According to transition-state theory on optB88-vdW//r2SCAN+rVV10, the reaction HfCp(NMe2)3 → Hf(C5H5)(NMe2)2* + NMe2* (HfCp(NMe2)3 = (cyclopentadienyl)tris(dimethylamido)hafnium) at a full inhibitor layer of aniline (bound by aniline → C6H6N* + ½ H2; 2.7 per nm²) on W (110), bare (1.48 nm² surface unit cell, gas-phase pressure of 10 Pa) (remark: not checked against measurements; a structure isn't fully relaxed; from a constrained structure, not a true saddle; with estimated vibrations) has a log k (base 10, k in s⁻¹) for the surface reaction from the adsorbed state at 250 °C of -26.7.
At the transition-state theory on HSE06-D3(BJ)//r2SCAN+rVV10 level, the reaction [C5H4N]H* + Ru(EtCp)2 → [C5H4N]Ru(EtCp)* + EtCpH (Ru(EtCp)2 = bis(ethylcyclopentadienyl)ruthenium) at a full inhibitor layer of pyridine (bound by pyridine → C5H4N* + H*; 2.0 per nm²), less one molecule per cell, on a-MoO3 surface (4.1 OH nm⁻²) representing the native oxide of molybdenum (1.46 nm² surface unit cell, gas-phase pressure of 10 Pa) (remark: not checked against measurements; a structure isn't fully relaxed; from a constrained structure, not a true saddle; one patch of a glass that a learned potential made; with estimated vibrations) shows a log k (base 10, k in s⁻¹) for the surface reaction from the adsorbed state at 250 °C of -20.5.
According to transition-state theory on r2SCAN+rVV10, the reaction Ru(tmm)(CO)3 → Ru(tmm)(CO)2* + CO* (Ru(tmm)(CO)3 = tricarbonyl(trimethylenemethane)ruthenium) at a full inhibitor layer of isopropanol (bound by iPrOH → C3H7O* + ½ H2; 5.0 per nm²) on bare TiN(100) (1.78 nm² cell, gas at 10 Pa) (remark: not checked against measurements; the product can fall back, so it assumes a further step that takes 1 s; with estimated vibrations) has a log₁₀ of the net reaction rate per surface site (s⁻¹) at 150 °C, side reactions ignored of -25.2, a log₁₀ of the net reaction rate per surface site (s⁻¹) at 250 °C, side reactions ignored of -21.0 and a log₁₀ of the net reaction rate per surface site (s⁻¹) at 350 °C, side reactions ignored of -19.3.
At the transition-state theory on r2SCAN+rVV10 level, the reaction [C6H13S]* + MoCl5 → Cl* + [C6H13S]MoCl4* at a full inhibitor layer of hexanethiol (bound by HexSH → C6H13S* + ½ H2; 5.9 per nm²) on Mo (110), bare (1.54 nm² surface unit cell, gas-phase pressure of 10 Pa) (remark: not checked against measurements; each molecule is taken to wait as the bound ion; from a constrained structure, not a true saddle; the top may be a constrained point on the way into the layer; with estimated vibrations) shows a log kb (base 10, backward reaction, s⁻¹) at 400 °C of -1.4.